We ran B3LYP-D4/C-PCM on aqueous-phase oxidation of the Ge-H bond in the GeH(GeH3)F-H cluster model of Ge by the HO2⁻ anion (1 M etchant, +3 explicit H2O, multi-step oxidation) (remark: this method missed its lab check; ωB97M-V's barriers for Ge and SiGe are far above those from measured etch rates) and found that its Gibbs free energy increase at 25 °C between the two points that define the ωB97M-V barrier is 97.1 kJ/mol.
When H2O2-induced Zr–N bond breaking without O–O dissociation at an oxidized zirconium nitride surface in water (cluster model: ZrF3-NHZr(OH)3) (explicit solvation by 3 further H2O, 1 mol dm⁻³ etchant, mechanism in which the metal first coordinates the new ligand) is calculated with B3LYP-D4/C-PCM (remark: this method missed its lab check; the metal has fewer neighbors than in many solids, so may react far more easily than its film; the metal may hold too few waters; ωB97M-V's barriers on metals are below measured ones; forms with a further bridge, which can be much lower, were left out), the Gibbs free energy increase at 25 °C between the two points that define the ωB97M-V barrier is 36.5 kJ/mol.
We ran B3LYP-D4/C-PCM on aqueous Si–O scission in a Si(OH)2F-OSi(OH)3 cluster used to model SiO2 (H2O as the attacking species, ethylenediamine as the promoter) (3 additional explicit water molecules, 1 M etchant, associative mechanism) (remark: this method missed its lab check) and found that its Gibbs free energy increase at 25 °C between the two points that define the ωB97M-V barrier is 62.0 kJ/mol.
We ran B3LYP-D4/C-PCM on the aqueous cleavage of the Al-N bond of Al(OH)2(H2O)-NHAl(OH)2(H2O) (a cluster model of AlN) by HF with H3O⁺ (3 further explicit waters, etchant at 1 mol/L, its parts already together, a path on which the metal first binds the new group) (remark: this method missed its lab check; the metal has fewer neighbors than in many solids, so may react far more easily than its film; the metal may hold too few waters; ωB97M-V's barriers on metals are below measured ones; forms with a further bridge, which can be much lower, were left out) and found that its Gibbs free energy increase at 25 °C between the two points that define the ωB97M-V barrier is 71.5 kJ/mol.
We ran B3LYP-D4/C-PCM on the bond-cleaving attack of water, assisted by F⁻, on the Si–N bond of the Si3N4 cluster model Si(NH2)3-NHSiH3 in the aqueous phase (3 additional explicit water molecules, 1 M etchant, associative mechanism) (remark: this method missed its lab check; ωB97M-V's Si-N barriers are far below those from measured etch rates) and found that its Gibbs free energy increase at 25 °C between the two points that define the ωB97M-V barrier is 92.7 kJ/mol.
When the scission of the silicon–oxygen bond in SiF3-OGe(OH)3 (a molecular model for the oxide of SiGe) by H3PO4 in water (3 additional explicit water molecules, 1 M etchant, associative mechanism) is calculated with B3LYP-D4/C-PCM (remark: this method missed its lab check), the Gibbs free energy increase at 25 °C between the two points that define the ωB97M-V barrier is 30.4 kJ/mol.
We ran B3LYP-D4/C-PCM on water-induced In–P bond scission in aqueous InCl2(H2O)-PH2 (a molecular model of InP) (+3 explicit H2O, pure H2O, hydrolysis) (remark: this method missed its lab check; the metal has fewer neighbors than in many solids, so may react far more easily than its film; the metal may hold too few waters; ωB97M-V's barriers on metals are below measured ones) and found that its Gibbs free energy increase at 25 °C between the two points that define the ωB97M-V barrier is 67.6 kJ/mol.
When the cleavage of the Si–Si bond in the Si cluster model Si(SiH3)3-SiH3 by HF in water (3 additional explicit water molecules, 1 M etchant, associative mechanism) is calculated with B3LYP-D4/C-PCM (remark: this method missed its lab check), the Gibbs free energy increase at 25 °C between the two points that define the ωB97M-V barrier is 166.4 kJ/mol.
When the aqueous cleavage of the Si-O bond of Si(OSi(OH)3)F2-OSi(OH)3 (a cluster model of SiO2) by F⁻ (3 further explicit waters, etchant at 1 mol/L, associative path) is calculated with B3LYP-D4/C-PCM (remark: this method missed its lab check), the Gibbs free energy increase at 25 °C between the two points that define the ωB97M-V barrier is 63.3 kJ/mol.
We ran B3LYP-D4/C-PCM on the combined attack of HF and H3O⁺ on BF2–OSi(OH)3 with B–O bond rupture in water (molecular model of borosilicate glass) (3 additional explicit water molecules, 1 M preassociated etchant, associative pathway) (remark: this method missed its lab check; rough, as its top isn't a saddle) and found that its Gibbs free energy increase at 25 °C between the two points that define the ωB97M-V barrier is 76.9 kJ/mol.
When the H3O⁺-assisted cleavage of the Si-O bond in the HSQ model cluster SiH3-OSiH3 by aqueous HF (3 additional explicit water molecules, 1 M preassociated etchant, associative pathway) is calculated with B3LYP-D4/C-PCM (remark: this method missed its lab check), the Gibbs free energy increase at 25 °C between the two points that define the ωB97M-V barrier is 63.8 kJ/mol.
When the aqueous cleavage of the Ge-H bond of GeH(GeH3)2-H (a cluster model of germanium) by HF with acetic acid (1 M pre-complexed etchant, +3 explicit H2O, direct reaction, no adduct formed) is calculated with B3LYP-D4/C-PCM (remark: this method missed its lab check; ωB97M-V's barriers for Ge and SiGe are far above those from measured etch rates), the Gibbs free energy increase at 25 °C between the two points that define the ωB97M-V barrier is 134.8 kJ/mol.
We ran B3LYP-D4/C-PCM on the aqueous cleavage of the Ge-Ge bond of GeHF2-GeH3 (a cluster model of germanium) by HF2⁻ (3 further explicit waters, etchant at 1 mol/L, associative path) (remark: this method missed its lab check; B3LYP-D4 and ωB97M-V disagree, so the saddle may be misplaced; ωB97M-V's barriers for Ge and SiGe are far above those from measured etch rates) and found that its Gibbs free energy increase at 25 °C between the two points that define the ωB97M-V barrier is 164.2 kJ/mol.
We ran B3LYP-D4/C-PCM on the cleavage of the Si–N bond of the silicon nitride cluster model Si(NH2)2F-NH2 by H3PO4 in aqueous solution (3 additional explicit water molecules, 1 M etchant, associative mechanism) (remark: this method missed its lab check; ωB97M-V's Si-N barriers are far below those from measured etch rates) and found that its Gibbs free energy increase at 25 °C between the two points that define the ωB97M-V barrier is 44.3 kJ/mol.
We ran B3LYP-D4/C-PCM on the aqueous-phase scission of the Si-O linkage by HF2⁻ in the Si(CH3)2(OH)-OSi(OH)3 cluster representing an organosilicate low-κ dielectric (with 3 extra water molecules treated explicitly, 1 mol L⁻¹ etchant, direct pathway involving no adduct) (remark: this method missed its lab check; a lower path may exist) and found that its Gibbs free energy increase at 25 °C between the two points that define the ωB97M-V barrier is 83.5 kJ/mol.
When the aqueous cleavage of the Si-Ge bond of SiF3-GeH3 (a cluster model of SiGe) by OH⁻ (3 further explicit waters, etchant at 1 mol/L, associative path) is calculated with B3LYP-D4/C-PCM (remark: this method missed its lab check; ωB97M-V's barriers for Ge and SiGe are far above those from measured etch rates), the Gibbs free energy increase at 25 °C between the two points that define the ωB97M-V barrier is 60.6 kJ/mol.
When the aqueous cleavage of the Ge-H bond of GeH(GeH3)2-H (a cluster model of germanium) by F⁻ with NH4⁺ (1 M pre-complexed etchant, +3 explicit H2O, direct reaction, no adduct formed) is calculated with B3LYP-D4/C-PCM (remark: this method missed its lab check; ωB97M-V's barriers for Ge and SiGe are far above those from measured etch rates), the Gibbs free energy increase at 25 °C between the two points that define the ωB97M-V barrier is 155.0 kJ/mol.
When the breaking of the Si–H bond in SiH2F-H by aqueous OH⁻ (3 additional explicit water molecules, 1 M etchant, associative mechanism) is calculated with B3LYP-D4/C-PCM (remark: this method missed its lab check), the Gibbs free energy increase at 25 °C between the two points that define the ωB97M-V barrier is 56.8 kJ/mol.
We ran B3LYP-D4/C-PCM on the aqueous oxidation of the Si-Si bond of Si(OH)-Si at a corner of a ten-atom cage cut from silicon and capped with H, as on a (111) face (a cluster model of silicon) by H2O2 (1 M etchant, +3 explicit H2O, multi-step oxidation) (remark: this method missed its lab check) and found that its Gibbs free energy increase at 25 °C between the two points that define the ωB97M-V barrier is 92.5 kJ/mol.
We ran B3LYP-D4/C-PCM on the aqueous oxidation of the Si-H bond of Si(GeH3)2(SiH3)-H (a cluster model of SiGe) by peracetic acid (3 further explicit waters, etchant at 1 mol/L, one-step oxidation) (remark: this method missed its lab check; B3LYP-D4 and ωB97M-V disagree, so the saddle may be misplaced) and found that its Gibbs free energy increase at 25 °C between the two points that define the ωB97M-V barrier is 100.4 kJ/mol.
We ran B3LYP-D4/C-PCM on silicon–hydrogen bond cleavage by the HF2⁻ ion in water for silicon modeled as a Si(SiH3)2(OH)-H cluster (3 additional explicit water molecules, 1 M etchant, associative mechanism) (remark: this method missed its lab check) and found that its Gibbs free energy increase at 25 °C between the two points that define the ωB97M-V barrier is 63.2 kJ/mol.
When OH⁻-mediated Ge–Si bond scission in the SiGe model cluster Ge(GeH3)2(OH)-SiH3 in water (3 additional explicit water molecules, 1 M etchant, associative mechanism) is calculated with B3LYP-D4/C-PCM (remark: this method missed its lab check; ωB97M-V's barriers for Ge and SiGe are far above those from measured etch rates), the Gibbs free energy increase at 25 °C between the two points that define the ωB97M-V barrier is 95.0 kJ/mol.
We ran B3LYP-D4/C-PCM on the aqueous cleavage of the Si-Si bond of Si(SiH3)(NH2)(OH)-SiH3 (a cluster model of silicon with nitrogen) by water (microsolvated by 3 additional waters, in pure water, associative channel) (remark: this method missed its lab check) and found that its Gibbs free energy increase at 25 °C between the two points that define the ωB97M-V barrier is 67.3 kJ/mol.
When the splitting in aqueous solution, by the F⁻ anion with the NH4⁺ cation, of the Si–N bond in the Si(OH)3-NH2 cluster used to model silicon nitride (3 additional explicit water molecules, 1 M preassociated etchant, associative pathway) is calculated with B3LYP-D4/C-PCM (remark: this method missed its lab check; ωB97M-V's Si-N barriers are far below those from measured etch rates), the Gibbs free energy increase at 25 °C between the two points that define the ωB97M-V barrier is 43.5 kJ/mol.
When Si-Ge bond rupture by the HF2⁻ anion in aqueous media for the native-oxide-capped SiGe cluster model Si(OSiH3)(GeH3)2-GeH3 (3 additional explicit water molecules, 1 M etchant, associative mechanism) is calculated with B3LYP-D4/C-PCM (remark: this method missed its lab check; rough, as its top isn't a saddle; ωB97M-V's barriers for Ge and SiGe are far above those from measured etch rates), the Gibbs free energy increase at 25 °C between the two points that define the ωB97M-V barrier is 85.3 kJ/mol.
When the aqueous cleavage of the Al-O bond of [Al(OH)(H2O)4-OH2]²⁺ by water (neat H₂O, water-exchange pathway, 3 added explicit H₂O) is calculated with B3LYP-D4/C-PCM (remark: this method missed its lab check; continuum solvation is poor at so high a charge; ωB97M-V's barriers on metals are below measured ones), the Gibbs free energy increase at 25 °C between the two points that define the ωB97M-V barrier is 25.2 kJ/mol.
When aqueous Si-O bond rupture in the Si(NHSiH3)2(OH)-OSiH3 cluster model of Si oxynitride with H3PO4 as the etching species (3 additional explicit water molecules, 1 M etchant, associative mechanism) is calculated with B3LYP-D4/C-PCM (remark: this method missed its lab check), the Gibbs free energy increase at 25 °C between the two points that define the ωB97M-V barrier is 70.1 kJ/mol.
We ran B3LYP-D4/C-PCM on the Ge(GeH3)F2-GeH3 + HO2⁻ reaction (aqueous Ge-Ge oxidation, cluster model of Ge) (1 M etchant, +3 explicit H2O, multi-step oxidation) (remark: this method missed its lab check; ωB97M-V's barriers for Ge and SiGe are far above those from measured etch rates) and found that its Gibbs free energy increase at 25 °C between the two points that define the ωB97M-V barrier is 66.7 kJ/mol.
When Si-O scission by HF (aqueous, HSQ cluster model SiH(OH)2-OSiH3) (3 additional explicit water molecules, 1 M etchant, associative mechanism) is calculated with B3LYP-D4/C-PCM (remark: this method missed its lab check), the Gibbs free energy increase at 25 °C between the two points that define the ωB97M-V barrier is 56.3 kJ/mol.
We ran B3LYP-D4/C-PCM on the aqueous cleavage of the Ge-H bond of GeH(GeH3)2-H (a cluster model of germanium) by HF2⁻ with NH4⁺ (1 M pre-complexed etchant, +3 explicit H2O, direct reaction, no adduct formed) (remark: this method missed its lab check; ωB97M-V's barriers for Ge and SiGe are far above those from measured etch rates) and found that its Gibbs free energy increase at 25 °C between the two points that define the ωB97M-V barrier is 133.2 kJ/mol.
When the aqueous reaction Si(CH3)2(OH)-OSiH3 + H2O (Si–O cleavage, low-k organosilicate cluster model) (microsolvated by 3 additional waters, in pure water, associative channel) is calculated with B3LYP-D4/C-PCM (remark: this method missed its lab check), the Gibbs free energy increase at 25 °C between the two points that define the ωB97M-V barrier is 134.1 kJ/mol.
We ran B3LYP-D4/C-PCM on the aqueous cleavage of the Si-O bond of Si(OPO(OH)2)(OSiH3)2-OSiH3 (a cluster model of SiO2) by water (microsolvated by 3 additional waters, in pure water, associative channel) (remark: this method missed its lab check) and found that its Gibbs free energy increase at 25 °C between the two points that define the ωB97M-V barrier is 67.9 kJ/mol.